First-principles data

compound & space group & system & theory & remark & result \\
\hline
AlInO3 & R3c & ε_biax = +1.6% in the (0001) plane & PET-OMAD-S (machine-learned potential) & - & energy relative to the unstrained cell 6.913 meV/atom; mean in-plane stress, positive in tension 6.801 GPa \\
B4 MgSe & - & under +3.6% shear between [0001] and [11-20] & SevenNet-0 (machine-learned potential) & - & energy relative to the unstrained cell 1.832 meV/atom; shear stress 0.585 GPa \\
Ni2Al & P-3m1 & +4.5% uniaxial strain along [11-20] & SevenNet-0 (machine-learned potential) & - & energy relative to the unstrained cell 6.556 meV/atom; uniaxial stress, positive in tension 4.957 GPa \\
ordered In0.5Ga0.5P0.75Sb0.25 & Amm2 & under +4.5% shear between [001] and [010] & DFT-LDA & - & energy relative to the unstrained cell 6.858 meV/atom; shear stress 2.015 GPa \\
SrMgSe2 & R-3m & +1.5% biaxial strain in the (0001) plane & DFT (PBEsol) & - & energy relative to the unstrained cell 3.207 meV/atom; mean in-plane stress, positive in tension 1.399 GPa \\
Fe3NiN & Pm-3m & uniaxial strain ε = -1.5% along [110] & BLYP & doubtful: it includes the strain energy of another functional's geometry & energy relative to the unstrained cell 7.781 meV/atom \\
half-Heusler NbCoSb & - & ε_biax = +0.8% in the (001) plane & PET-OMAD-S (machine-learned potential) & - & energy relative to the unstrained cell 1.785 meV/atom; mean in-plane stress, positive in tension 2.026 GPa \\
Te11Se & C2 & ε_biax = -1% in the (001) plane & DFT (PBEsol) & doubtful & energy relative to the unstrained cell 1.049 meV/atom \\
Cd6Se5Te & Cm & ε_biax = -0.8% in the (100) plane & PET-MAD-S 1.6 (machine-learned potential) & - & energy relative to the unstrained cell 0.744 meV/atom; mean in-plane stress, positive in tension -0.508 GPa \\
antifluorite Be2C & - & ε_biax = +0.8% in the (110) plane & DFT (PBEsol) & - & energy relative to the unstrained cell 1.425 meV/atom; mean in-plane stress, positive in tension 4.255 GPa \\
VTa2NbC4 & Pmm2 & -2.25% strain along [100], no Poisson relaxation & r2SCAN+rVV10 & - & energy relative to the unstrained cell 10.72 meV/atom; uniaxial stress, positive in tension -14.16 GPa \\
Cs6OCl4 & R-3c & ε_biax = +2% in the (0001) plane & PET-OMat-S+D3(BJ) (machine-learned potential) & - & energy relative to the unstrained cell 2.195 meV/atom; mean in-plane stress, positive in tension 0.428 GPa \\
ordered Si0.5Ge0.125Sn0.375 & Cm & ε_biax = +2.4% in the (001) plane & PET-OMat-S (machine-learned potential) & - & energy relative to the unstrained cell 8.826 meV/atom; mean in-plane stress, positive in tension 2.159 GPa \\
ordered In0.75Ga0.25N & P3m1 & ε_biax = +3.6% in the (10-10) plane & DFT (PBEsol) & - & energy relative to the unstrained cell 27.86 meV/atom; mean in-plane stress, positive in tension 8.480 GPa \\
VCoSi & Pnma & ε_biax = -3% in the (100) plane & CHGNet 0.3.0 (machine-learned potential) & - & energy relative to the unstrained cell 8.503 meV/atom; mean in-plane stress, positive in tension -4.513 GPa \\
In2Ga2SSe3 & P3m1 & +2.4% biaxial strain in the (0001) plane & DFT-LDA & - & energy relative to the unstrained cell 8.479 meV/atom; mean in-plane stress, positive in tension 2.205 GPa \\